First-principles data

Formula & Symmetry & Method & K$_{0}$ [GPa] & experiment \\
\hline
TaWMo4RhIr & Pmm2 & MACE-MPA-0 (machine-learned potential) & 285 & - \\
monoclinic Li$_{2}$HgSiSe$_{3}$Te & Cc & MACE-MPA-0 (machine-learned potential) & 27 & - \\
gamma-CsPbI3 & Pnma & r2SCAN & 13 & bulk modulus = 27.7 GPa (orthorhombic Pnma, 298 K, synchrotron XRD) \\
tetragonal NbW$_{4}$ & I4/m & HSE06 & 298 & - \\
tetragonal Au$_{4}$Ag$_{4}$Ge & I4/mmm & MACE-MPA-0 (machine-learned potential) & 95 & - \\
rhombohedral Nb$_{2}$Co$_{3}$Cu & R-3m & HSE06 & 226 & - \\
Nb3Cr3Ge2 & R32 & PET-OMat-S (machine-learned potential) & 185 & - \\
tetragonal ZrPt$_{2}$Cu & I4/mmm & SevenNet-0 (machine-learned potential) & 202 & - \\
Cs2YbBrCl3 & Cmcm & PBEsol & 21 & - \\
cubic TiReCo$_{4}$ & F-43m & MACE-MPA-0 (machine-learned potential) & 218 & - \\
cubic barium metatitanate & Pm-3m & PBEsol & 180 & bulk modulus = 200 GPa (cubic perovskite) \\
tetragonal Co$_{3}$CuAl$_{4}$ & P4/mmm & MACE-MPA-0 (machine-learned potential) & 172 & - \\